Calculations on a substitutional Zn impurity at the Ga site (Zn_Ga) (site 6 of 8) in ordered GaP₀.₈₇₅As₀.₁₂₅ [P3m1] (substituted fraction x = 1/24) with DFT (r2SCAN) yield a substitution energy of 0.9 eV. Calculations on a substitutional P impurity at the Te site (P_Te) in ordered HgS₀.₅Te₀.₅ [P-4m2] (substituted fraction x = 1/8) with BLYP (remark: doubtful: it includes the strain energy of another functional's geometry) yield a substitution energy of 0.6 eV.